First-principles data

## NH2/NH-terminated amorphous Si3N4 (4.3 NH2/nm², 4.3 NH/nm²), band of the symmetric N-H stretch of weakly hydrogen-bonded NH2 bonded to Si (one mode per cell) at the reacting site before the step N-H* + SiMe3(NMe2) → N-SiMe3* + HNMe2, 1.2 nm² supercell
r2SCAN+rVV10 results
remark: one small patch, and a learned potential made the glass
mean length of the stretching bonds: 1.017 Å
Cartesian force constant between the bond's two atoms (along the bond): 39.7 eV/Å²
hydrogen-bond length from H to N: 2.34 Å

## α-cristobalite SiO2(101) with 4.9 single silanols per nm², band of the Si-O stretch of OH bonded to Si (mixed with the bend of OH bonded to Si; motion of the slab's own bonds; the higher in wavenumber of 2 such; one mode per cell) at the reacting site before the step O-H* + Ir(MeCp)(chd) → O-Ir(chd)* + MeCpH (chd = 1,3-cyclohexadiene), 1.6 nm² cell
r2SCAN+rVV10 results
mean length of the stretching bonds: 1.629 Å
Cartesian force constant between the bond's two atoms (along the bond): 26.5 eV/Å²
share of the named motion in the band: 45 %

## H-terminated Si(110) (apart from the reaction site), band of the Ge-Si stretch of SiH3 bonded to Ge (one mode per cell) at the reacting site before the step SiH3* → SiH* + H2(g) (at two bonded surface atoms (Ge-SiH3 and Ge-H)), 1.3 nm² supercell
PBEsol results
mean length of the stretching bonds: 2.391 Å

## Ir(111), with a quarter layer of O in fcc hollows (2×2), band of the symmetric Ru-C stretch of CH bonded to two C and Ru (one mode per cell) at the reacting site after the step RuCp2 → C10H9Ru* + H* (RuCp2 dissociates at a C-H bond of a ring), 1.0 nm² cell
PBEsol results
remark: the product may have lower forms
mean length of the stretching bonds: 2.199 Å

## O-covered Mo(110) (2×1, 0.5 ML, threefold hollows), band of the symmetric C-H stretch of CH3 bonded to Si (3 modes per cell) at the reacting site after the step SiMe3(NMe2) → SiMe3* + NMe2*, 1.1 nm² supercell
PBEsol results
remark: the product may have lower forms
mean length of the stretching bonds: 1.104 Å

## a-InGaZnO4 with 6.9 surface OH sites per nm², band of the Si-O stretch of O bonded to Ga and Si (mixed with the Ga-O stretch of O bonded to Ga and Si; 2 modes per cell) at the reacting site after the step O-H* + O-SiMe2(NMe2)* → (O)2SiMe2* + HNMe2 (earlier: SiMe2(NMe2)2 binds at O-H and loses NMe2 as HNMe2), 1.2 nm² supercell
r2SCAN+rVV10 results
remark: one small patch, and a learned potential made the glass; the product may have lower forms
mean length of the stretching bonds: 1.638 Å
Cartesian force constant between the bond's two atoms (along the bond): 24.0 eV/Å²
share of the named motion in the band: 69 %

## clean Ru(0001), band of the antisymmetric C-H stretch of CH3 bonded to Al (2 modes per cell) at the reacting site after the step AlMe2(OiPr) → AlMe(OiPr)* + Me*, 1.0 nm² supercell
r2SCAN+rVV10 results
remark: the product may have lower forms
mean length of the stretching bonds: 1.095 Å
Cartesian force constant between the bond's two atoms (along the bond): 29.9 eV/Å²